DFT results

Compound & Symmetry & Case & Theory & Length of lattice vector a [Å] & c [Å] & Calculated density [g/cc] & Nearest-neighbor distance averaged over all atoms [Å] \\
\hline
Fe$_{4}$AsPCl$_{2}$ & #99 & FM state & PBE+D3(BJ) & 3.437 & 23.06 & 4.879 & 2.361 \\